First-principles data

glassy InGaZnO4, Zn atom (bonded to 4 O; 3.44 Å from the defect) at an O vacancy (charge +2; the missing O was bonded to 2 Ga and 1 Zn; nearest metals Ga at 2.1 Å, Zn at 2.2 Å, Ga at 2.6 Å, Zn at 3.0 Å and In at 3.2 Å) by r2SCAN meta-GGA (remark: not checked against measurements; a learned potential made the glass; without the cell's charged background, about 0.2 eV higher per unit of positive charge; with the core hole its sign may differ) => initial-state contribution to the Zn 1s binding energy shift from the average over Zn atoms in the defect-free film 0.13 eV, Zn 1s binding energy shift without final-state effects, relative to the same atom in the absence of the defect 0.10 eV